Compound; Symmetry; System; Functional; Remark; Result
gas-phase reaction SiH2Cl2 → SiCl2 + H2; -; -; transition-state theory on PBE0-D3(BJ); not checked against measurements; "log10(k∞/s⁻¹) at 200 °C -19.1; log10(k∞/s⁻¹) at 300 °C -13.3; log10(k∞/s⁻¹) at 400 °C -9.3"
monoclinic HfO2; P21/c; C on O's site next to C on O's site, charge +1, spin 1/2, on the O site with 3 Hf at a mean 2.08 Å and the O site with 3 Hf at a mean 2.08 Å, about C1 symmetry, nucleus: O with 4 Hf at 2.10 to 2.29 Å, 3.63 Å from the atom with the most spin; DD-PBE0 on HSE06 geometries; -; "isotropic ¹⁷O HFCC -4.80 MHz; electron–nuclear dipolar coupling constant T for ¹⁷O (A∥ = A_iso + 2T) -1.89 MHz; oxygen-17 quadrupole coupling constant (QCC) 0.73 MHz; Voronoi atomic spin population ρ 0.016 electrons"
2H-aluminum nitride; -; complex formed by an oxygen-on-nitrogen substitution and an oxygen-on-nitrogen substitution, charge 0, atom: O with 3 Al at 1.80 to 1.82 Å, part of the defect; r2SCAN ΔSCF; such values missed their lab check; "O 1s core-level binding energy shift relative to substitutional O on the N site in charge state +1 -2.47 eV; O 1s initial-state CLS vs. O_N (q = +1) -2.48 eV; final-state component of the O 1s CLS (vs. O_N with q = +1) 0.01 eV"
reaction Ir(cod)* → Ir* + cod* on Ir(111); -; cod: 1,5-cyclooctadiene; harmonic transition-state theory on rev-vdW-DF2; "this method missed its lab check on barriers; only an estimate, as no saddle converged"; "log10 of the forward rate coefficient in s⁻¹ at 200 °C -13.4; log10 of the forward rate coefficient in s⁻¹ at 300 °C -8.6; log10 of the forward rate coefficient in s⁻¹ at 400 °C -5.2; log10 of the reverse rate constant in s⁻¹ at 300 °C, per site at unit coverages 4.1"
solid Mo(C2HF2N)(CO)5 (C2HF2N has SMILES [C-]#[N+]C(F)F); -; molecular crystal, space group P-1, 2 formula units per primitive cell, hypothetical packing copied from the Cr analogue; rev-vdW-DF2; "this method missed its lab check on differences between like compounds; probably too high, as the crystal has no thermal expansion or disorder; a very soft mode may overstate the entropy and pressure"; ΔS_sub(298 K, 1 bar) 271 J/(mol K)
a Ge dangling bond (backed by three Ge) with added H near the interface of nitrided GeO2 on Ge(001); -; 0.9 Å into the Ge from interface 1; r2SCAN; "one site in one model; this method missed its lab check"; "r(Ge-H) at charge 0 1.524 Å; germanium–hydrogen harmonic stretching wavenumber, charge state 0 2129 cm-1; Ge-H stretching-mode wavenumber including anharmonicity, charge state 0 2056 cm-1; harmonic Ge–D stretching frequency, charge state 0 1516 cm-1; anharmonic Ge-deuterium stretching vibrational frequency in the 0 charge state 1479 cm-1"
Rh(CH₃)(CO)₂/Rh(111); -; -; rev-vdW-DF2; this method missed its lab check; formation energy relative to Rh(s), CH₄(g), H₂O(g) and H₂(g) 2.99 eV
an isolated pair of neutral Br and Pt atoms; -; lowest electronic state found, positive if the Pt end is positive; scalar-relativistic r2SCAN; -; "dipole moment at a separation of 0.8 Å -0.85 D; dipole moment at a separation of 0.9 Å -1.13 D; dipole moment at a separation of 1 Å -0.32 D; dipole moment at a separation of 1.1 Å -0.32 D; dipole moment at a separation of 1.2 Å 0.26 D; dipole moment at a separation of 1.3 Å 0.61 D"
amorphous Al2O3 with 7.2 OH per nm²; -; full inhibitor layer of octylphosphonic acid (bound by OctPO3H2 → OctPO3H2*), 1.11 nm² cell, 4.5 molecules per nm²; ωB97M-V//r2SCAN+rVV10; "r2SCAN+rVV10 missed its lab check on layers' densities and losses; one patch of a glass that a learned potential made; some protons have moved; the slab has a lower form"; "mean ΔE_r per molecule -2.35 eV; reaction energy for refilling the vacancy left by the most weakly bound molecule -2.16 eV"
layer of Al adatoms on the (110) surface of W; -; simulation cell of 1.14 nm² in the surface plane; rev-vdW-DF2; not checked against measurements; "E_f per adsorbate at 0.9 nm⁻² (average, referenced to bulk Al) -0.61 eV; E_f per adsorbate at 8.8 nm⁻² (average, referenced to bulk Al) -0.96 eV; E_f per adsorbate at 10.5 nm⁻² (average, referenced to bulk Al) -0.97 eV; E_f per adsorbate at 12.3 nm⁻² (average, referenced to bulk Al) -0.92 eV; E_f per adsorbate at 14.1 nm⁻² (average, referenced to bulk Al) -0.88 eV"
amorphous 1:4:1 indium-gallium-zinc oxide; -; "Zn atom (neighbours O at 1.95, 2.01, 2.05 and 2.26 Å; nearest metal Ga at 2.81 Å; 1.78 Å from the defect) at an O vacancy (charge +1; the missing O was bonded to 2 Ga and 1 Zn; nearest metals Zn at 1.8 Å, Ga at 1.8 Å, Ga at 2.3 Å, Zn at 3.5 Å and In at 3.6 Å)"; HSE06 on r2SCAN geometries; "not checked against measurements; a learned potential made the glass; the isotropic part lacks core polarization; this form is never the stable one in HSE06"; "⁶⁷Zn isotropic hyperfine parameter A_iso 154 MHz; principal ⁶⁷Zn hyperfine coupling constant of smallest magnitude 144 MHz; intermediate-magnitude principal value of the ⁶⁷Zn hyperfine tensor 145 MHz; largest-magnitude ⁶⁷Zn A-tensor principal component 173 MHz"
acid hydrolysis of the Si–F bond in SiH₂(SiH₃)–F (a cluster model of halogen-etched silicon) by H₃O⁺ in aqueous solution; -; microsolvated by 3 extra waters, 1 mol/L etchant, associative route; PBE0-D3(BJ)/SMD//B3LYP-D4; "this method missed its lab check; probably too high, as the hydronium must stay beside the bond"; "ΔG_RC relative to isolated reactants (T = 25 °C) 35.3 kJ/mol; G_rel of the intermediate (adduct, 25 °C, separated reactants as reference) 48.5 kJ/mol; ΔG(TS2, Si–F cleavage + H transfer) vs. separated reactants at 25 °C 71.3 kJ/mol; ΔG of the product complex vs. separated reactants (25 °C) 56.9 kJ/mol"